First-principles data

Task: estimate the r²SCAN+rVV10 result for Pt(MeCp)Me3 adsorbed on bare anatase TiO2(101) (coverage 0.86 per nm², intact) (remark: not checked against measurements).
Answer: adsorption energy, defined as E(adsorbate/surface) − E(surface) − E(free adsorbate) -0.89 eV

Q: What does r²SCAN+rVV10 give for AlMeCl2 adsorbed on hydroxylated monoclinic ZrO2(-111), with 4.5 bridging OH per nm² (coverage 0.75 per nm², intact) (remark: not checked against measurements; counts from the monomer, though the vapour can be largely dimers; a bond of the surface opens)?
A: The adsorption energy, defined as E(adsorbate/surface) − E(surface) − E(free adsorbate) is -3.34 eV.

Q: What does rev-vdW-DF2//r²SCAN+rVV10 give for PH$_{3}$ on hydroxylated β-phase Ga$_{2}$O$_{3}$(010), 5.8 terminal and 5.8 bridging OH per nm² (coverage 0.73 per nm², intact) (remark: not checked against measurements)?
A: The adsorption energy, defined as E(adsorbate/surface) − E(surface) − E(free adsorbate) is -0.35 eV.

Q: What does HSE06-D3//r²SCAN+rVV10 give for NO on an initially clean (10$\bar{1}$0) surface of AlN (coverage 1.08 per nm², intact) (remark: not checked against measurements)?
A: The adsorption energy, defined as E(adsorbate/surface) − E(surface) − E(free adsorbate) is -1.55 eV.